Calculated properties

DFT (PBE) run on B2 TiCo (Pm-3m), (110) surface, 8.4 Å film finished: mean nearest-neighbor separation = 2.481 Å, slab thickness d between the centres of the outermost atoms = 6.410 Å, minimum interatomic distance = 2.380 Å
r2SCAN+D3(BJ) run on MoSeTe (#164) finished: CBM effective mass = 0.59 m0
AM05 run on rock-salt barium monotelluride (#225), (110) surface, 19.7 Å thin film finished: electron affinity = 2.64 eV [experiment: BaTe (cubic, Fm-3m): electron affinity 1.43 eV (298 K)]
RPBE run on ordered MgS0.8Te0.2 (#166) (remark: doubtful: it includes the strain energy of another functional's geometry) finished: heat of formation = -1.22 eV atom⁻¹
r2SCAN meta-GGA run on C5Hf6 (#12), neutral vacancy on the Hf sublattice (site 2 of 2), carbon-rich, 33 atoms/cell finished: formation enthalpy = 5.03 eV
DFT (PBE) run on ordered ZnSn0.5Ge0.5O3 (#146) finished: density ρ = 6.235 g/cm^3, mean nearest-neighbor separation = 1.974 Å, a-axis lattice constant = 5.227 Å, cell parameter along the c axis = 14.12 Å, mean Sn–neighbor distance (6 nearest neighbors) = 2.094 Å, mean Ge–neighbor distance (6 nearest neighbors) = 1.949 Å
DFT (PBEsol) run on tetragonal hafnium(IV) oxide, (100) surface, 14.2 Å thin film finished: electron affinity = 1.95 eV [experiment: HfO2 (phase not stated): electron affinity 2.5 eV]
DFT-LDA run on fluorite-type AuIn2 finished: density of states N(E) averaged over approximately EF ± 0.2 eV = 0.348 states/eV per atom, mean carrier speed at the Fermi energy = 11.68 10⁵ m/s
r2SCAN+rVV10 run on GaSbSn2Te5 (#156) (remark: doubtful: it includes the strain energy of another functional's geometry) finished: heat of formation = -0.18 eV atom⁻¹
HSE06@PBE run on NaCl-type sodium hydride, (001) surface, 7.2 Å thin film finished: calculated Eg (direct) = 5.206 eV
DFT (PBEsol) run on Ba4Zr2SnPbO12 (I4/mmm) (remark: doubtful) finished: hole effective mass (harmonic mean over directions) = 1.384 m0
DFT (PBEsol) run on chalcopyrite As2BeSi, (110) surface, 3.8 Å thin film finished: ionization potential (IP) = 5.58 eV